According to DFT-PBEsol, Zr10Mo10B2C13 (space group P1, No. 1) (far pair) (remark: doubtful: the cells may differ in a second way, such as a distortion that only some of them made, so their differences needn't come from the stated change) has a pair association energy (negative favors association) of 0.286 eV.
At the HISS level, a (11-20)-oriented RhAl3 surface (space group P63/mmc, No. 194) (8.5 Å film) shows a calculated VBM–CBM gap of 0.0 eV.
At the DFT-r2SCAN level, a (101)-oriented Nb5WMo4 surface (space group P4/mmm, No. 123) (9.4 Å film) (remark: doubtful: the cells may differ in a second way, such as a distortion that only some of them made, so their differences needn't come from the stated change) shows a workfunction of 3.8 eV.
Experimentally, GaP0.6As0.4 (alloy, F-43m) has a smallest direct gap of 2.16 eV (polycrystal, 1e+17 carriers per cm³, 300 K, electroreflectance). According to WC, Ga5P3As2 (space group C2, No. 5) has a calculated smallest valence-to-conduction band gap at the same k-point of 1.224 eV.
At the rVV10 level, the point defect S_Te (site 1 of 2) in Ta2WSe4Te2 (space group P3m1, No. 156) (1 in 8) shows an energy of substitution of -1.3 eV.
According to PBEsol+D3(BJ), the point defect Hg_Ga (site 2 of 2) in CaGa4O7 (space group C2/c, No. 15) (1 in 8) has a total spin moment per cell of 0.999 Bohr magnetons and a largest atomic spin magnetic moment of 0.369 Bohr magnetons.
At the DFT-HSE06 level, the point defect Cl_F in Fr2NaRhF6 (space group Fm-3m, No. 225) (1 in 18) shows a calculated largest gap near E_F of 3.970 eV and a calculated gap between the highest occupied and lowest unoccupied levels of 3.970 eV.
At the DFT-PBEsol level, PtCoGe (space group P3m1, No. 156) shows a B_0 of 165 GPa.
According to DFT-PBEsol, KNaCa2Br6 (space group R3, No. 146) has a formation enthalpy of -2.0 eV atom⁻¹.
At the DFT-r2SCAN level, a (100)-oriented bismuth cobaltite surface (space group Pnma, No. 62) (10.9 Å film) shows a surface energy σ of 1.0 J/m2.
At the DFT-r2SCAN level, CuMgP2O7 (space group C2/c, No. 15) shows an electron band mass of 1.68 m₀.
At the r²SCAN+SOC level, Ca2LaYAl4Si4 (space group C2/m, No. 12) shows a formation enthalpy of -0.5 eV atom⁻¹.